linear response in r²SCAN run on Nb12Ge3Sb [Fm-3] finished: EPC constant λ = 1.58
linear response in PBEsol run on TaRu3B [Pm-3m] finished: EPC constant λ = 0.20
linear response in PBEsol run on PaGe [Fm-3m] finished: EPC constant λ = 0.14
linear response in PBEsol run on LaThSb2 [R-3m] finished: EPC constant λ = 0.22
linear response in PBEsol run on Hf4Ti2C [R-3m] finished: EPC constant λ = 0.35
linear response in PBEsol run on LaMgAg [P-62m] finished: EPC constant λ = 0.62
linear response in PBEsol run on Zr6IrBi2 [P-62m] finished: EPC constant λ = 0.45
linear response in PBEsol run on Li2LaSb [Fm-3m] finished: EPC constant λ = 0.45